First-principles data

GaN, Li$_\text{Ga}$ center, charge 0, spin 1, about Cs symmetry, nucleus: Ga with 4 N at 1.92 to 1.96 Å, 1.96 Å from the atom with the most spin, mean of 3 alike / HSE06 (remark: the isotropic part lacks core polarization) / principal ⁶⁹Ga hyperfine value (smallest in size) -45.8 MHz / principal ⁶⁹Ga hyperfine value (middle in size) -47.4 MHz / principal ⁶⁹Ga hyperfine value (largest in size) -47.9 MHz
beta-Ga$_2$O$_3$ in #12, O$_\text{i}$ center, charge -1, spin 1/2, about Ci symmetry, nucleus: Ga with 4 O at 1.83 to 1.91 Å, 4.58 Å from the atom with the most spin, mean of 2 alike / HSE06 (remark: this charge is never the stable one; the isotropic part lacks core polarization) / principal ⁶⁹Ga hyperfine value (smallest in size) -5.16 MHz / principal ⁶⁹Ga hyperfine value (middle in size) -6.33 MHz / principal ⁶⁹Ga hyperfine value (largest in size) -6.40 MHz
InGaZnO$_4$ in #10, V$_\text{In}$ center, Ga and Zn ordered in rows, charge -1, spin 1, on the In site with 6 O at a mean 2.19 Å, about C2h symmetry, nucleus: Ga with 5 O at 1.87 to 2.17 Å, 3.7 Å from the atom with the most spin, mean of 4 alike / HSE06 (remark: this charge is never the stable one; the isotropic part lacks core polarization) / principal ⁶⁹Ga hyperfine value (smallest in size) -1.06 MHz / principal ⁶⁹Ga hyperfine value (middle in size) -1.64 MHz / principal ⁶⁹Ga hyperfine value (largest in size) -1.69 MHz